First-principles data

Compound & Symmetry & Case & Theory & Remark & Result \\
\hline
chalcopyrite copper aluminum telluride & - & V_Cu, in the growth limit that most favours this defect & r2SCAN+rVV10 with HSE06 band edges & - & formation energy with Fermi level in mid gap -0.59 eV \\
BaCaZn & Cmcm & - & r2SCAN+rVV10 & - & layer spacing in the crystal 11.61 Å; shortest contact between layers 4.56 Å \\
wurtzite gallium(III) nitride & P63mc, hexagonal & (C_Ga–V_Ga) defect complex & HSE & - & binding energy (positive if they attract) (Fermi level at the valence band's top) 0.95 eV; binding energy (positive if they attract) (Fermi level at mid-gap) 1.95 eV; binding energy (positive if they attract) (Fermi level at the conduction band's bottom) 2.43 eV; binding energy (positive if they attract) (between neutral defects) 3.69 eV \\
eulytine-type BGO & - & N_O, in the growth limit that most favours this defect & r2SCAN with HSE06 band edges & - & formation energy with Fermi level at valence band top (charge +1) 2.43 eV; formation energy with Fermi level at valence band top (charge 0) 3.25 eV; formation energy with Fermi level at valence band top (charge -1) 4.93 eV \\
Sr8PtSi2O14 & C2, monoclinic & V_O, growth environment most conducive to this defect, lattice site 4c (0.04, 0.5, 0.76) & r2SCAN with HSE06 band edges & further charges may be stable & formation energy with Fermi level at valence band top (charge +1) 0.40 eV; formation energy with Fermi level at valence band top (charge 0) 1.49 eV \\
SrSbAsO6 & P312, trigonal & (0001) surface plane, outermost layer a half-occupied layer of Sr, subsurface 3 O, from the bulk band edges & HSE & - & electron affinity 0.42 eV \\
SrZn2F6 (strontium zinc fluoride) & P-31m, trigonal & (10-10) surface plane, outermost layer 2 F, subsurface Zn, from the bulk band edges & HSE & - & ionization potential 9.36 eV \\
SmCuO2 (samarium copper oxide) & R-3m, rhombohedral & (01-12) surface plane, outermost layer O, subsurface SmCu & r²SCAN & 4f levels left out & theoretical gap at face 2.49 eV \\
BiCuOSe & P4/nmm & neutral Se vacancy, Se-rich & r²SCAN & - & unrelaxed formation energy 3.10 eV; change of net moment 0.0 μB \\
boron nitride & F-43m, cubic & (S_N–V_B) defect complex & HSE & v_B(-3) may not be converged & binding energy (positive if they attract) (S_N(+1) + v_B(-3) → S_N–v_B(-2)) 4.39 eV \\
TmAcWO6 & P312 & - & r²SCAN & - & nearest neighbours (W–O) 1.93 Å; nearest neighbours (Tm–O) 2.19 Å; nearest neighbours (Ac–O) 2.54 Å \\
double perovskite Ba2LuSbO6 & - & (110) surface plane, outermost layer 2 O, subsurface Ba2LuSbO2, from the bulk band edges & r²SCAN & - & ionization potential 6.22 eV \\
MgCN2 & P63/mmc & Dy on Mg's site, in the growth that favours it most & r2SCAN with HSE06 band edges & further charges may be stable & formation energy with Fermi level in mid gap 1.29 eV \\
LaAgTeS & R-3m, rhombohedral & (10-14) surface plane, outermost layer AgS, subsurface LaTe, from the bulk band edges & r2SCAN+rVV10 & - & ionization potential 5.10 eV \\
Al4SnO7 (aluminum tin oxide) & Pmn21, orthorhombic & (110) surface plane, outermost layer Al, subsurface O, from the bulk band edges & HSE & - & ionization potential 7.56 eV \\
calcium magnesium nitride & P-3m1, trigonal & V_Ca, in the growth limit that most favours this defect & r2SCAN with HSE06 band edges & further charges may be stable & formation energy with Fermi level in mid gap 2.74 eV \\